First-principles data

At the DFT-PBEsol level, a neutral vacancy on the Si sublattice (site 3 of 7) in SnSi<sub>7</sub> (P3m1) (32-atom cell, Si-rich growth conditions) shows a defect formation energy of 2.97 eV. According to PBE+D3, a neutral S antisite on the Zn site (site 5 of 6) in Zn<sub>2</sub>SSe (P3m1) (vs. pure elements, 36 atoms/cell) (remark: doubtful: it includes the strain energy of another functional's geometry) has a defect formation energy of 3.75 eV. According to PET-OMAD-S (machine-learned potential), a neutral vacancy on the In sublattice (site 2 of 2) in InAl<sub>2</sub>Sb<sub>3</sub> (P1) (vs. pure elements, 24 atoms/cell) has a defect formation energy of 2.32 eV. At the DFT-PBE level, a neutral Mo vacancy in rutile MoO2 (P42/mnm) (24-atom cell, O-rich) (remark: doubtful) shows a defect formation energy of -4.78 eV. At the DFT-PBEsol level, a neutral O vacancy (next to 1 Ga, 2 In and 1 Zn) in InGaZnO4 (Imma) (28-atom cell, from the pure elements) shows a defect formation energy of 4.17 eV. According to DFT-r2SCAN, neutral H at an interstitial site in MoSi2-type Hf<sub>2</sub>Cu (27-atom supercell at -0.8% equibiaxial strain parallel to (001), Cu-rich growth conditions) has a defect formation energy of -0.46 eV. According to DFT (LDA), a neutral Mo vacancy (site 2 of 2) in MoAs (P63/mmc) (32-atom cell, Mo-rich) (remark: doubtful: it includes the strain energy of another functional's geometry) has a defect formation energy of 0.56 eV. According to DFT-PBEsol, a neutral vacancy on the Mg sublattice (site 2 of 2) in CaMg<sub>3</sub>H<sub>8</sub> (Immm) (vs. pure elements, 24 atoms/cell) has a defect formation energy of 3.08 eV. At the DFT-PBE level, a neutral vacancy on the Ta sublattice in TaNb<sub>2</sub>C<sub>3</sub> (P2/m) (vs. pure elements, 24 atoms/cell) (remark: doubtful: it includes the strain energy of another functional's geometry) shows a defect formation energy of 4.74 eV. According to DFT-PBEsol, a neutral Hf antisite on the Ta site in HfTaC<sub>2</sub> (P4/mmm) (vs. pure elements, 32 atoms/cell) has a defect formation energy of -0.72 eV. At the PET-OMat-S+D3(BJ) (machine-learned potential) level, a neutral Br-on-Se antisite in SbSeBr (Pnma) (24-atom cell, from the pure elements) shows a defect formation energy of 0.03 eV. According to DFT-PBE, a neutral W vacancy in WMoO6 (P4mm) (32-atom cell, from the pure elements) (remark: doubtful: it includes the strain energy of another functional's geometry) has a defect formation energy of 16.12 eV.